{"formula": "Ni₂LaS₄", "sg": "I4₁/a", "xc": "rMS-RPBEl", "magnetization M [μ_B/atom]": 0.14}
{"formula": "Pb₄H₆Cl₁₀Si₄", "sg": "P1̄", "case": "-1.2% uniaxial deformation along [100]", "xc": "rVV10", "remark": "doubtful", "hole conductivity effective mass (directional harmonic mean) [mₑ]": 4.426}
{"formula": "GaZnAgSe₃", "sg": "Cm", "case": "under uniaxial strain of +1.5% in the [010] direction, other dimensions fixed", "xc": "HSEsol", "calculated smallest direct gap [eV]": 0.959}
{"formula": "ordered Ta₀.₅Nb₀.₅", "sg": "Pmm2", "xc": "LDA", "remark": "doubtful: it includes the strain energy of another functional's geometry", "configurational energy (Fd3̄m ordering taken as zero) [meV atom⁻¹]": -2.532}
{"formula": "AgV₈", "sg": "I4/mmm", "xc": "PET-MAD-S 1.6 (machine-learned potential)", "isotropic shear modulus μ (Hill approximation) [GPa]": 47.92, "modulus of elasticity (Hill average) [GPa]": 130.3, "C11 [GPa]": 217.1, "C12 [GPa]": 114.3, "C13 [GPa]": 126.0, "C33 [GPa]": 226.6}
{"formula": "Sc₂Ta₃S₆", "sg": "R32", "xc": "PET-MAD-S 1.6 (machine-learned potential)", "remark": "without LO-TO splitting", "ω_max(Γ) [cm⁻¹]": 361}
{"formula": "CsLaSi2O6", "sg": "P4/mmm", "xc": "r²SCAN", "remark": "doubtful", "hole conductivity effective mass (directional harmonic mean) [mₑ]": 0.950}
{"formula": "Ga₂Hf₄GeC", "sg": "P3̄m1", "case": "cell parameters taken from Ti₄Ga₂GeC", "xc": "r²SCAN", "electronic density of states near the Fermi level (within about 0.2 eV) [states/eV per atom]": 0.441}
{"formula": "Co3Pt4Cu5", "sg": "P3m1", "case": "on the lattice of Co3Ag4Cu5", "xc": "HSE06", "remark": "doubtful: the cell isn't fully relaxed", "calculated energy gap [eV]": 0.00}
{"formula": "ordered SrCaSi₀.₅Ge₀.₅", "sg": "Imma", "case": "(001) plane strained biaxially by +1.5%", "xc": "r²SCAN", "mean atomic volume [Å³ per atom]": 32.1}
{"formula": "TlNaO", "sg": "Pmmn", "xc": "r²SCAN", "enthalpy of formation [eV/atom]": -1.10}
{"formula": "SnHfTe₄", "sg": "P3̄m1", "xc": "rev-vdW-DF2", "electronic density of states near the Fermi level (within about 0.4 eV) [states/eV per atom]": 0.448}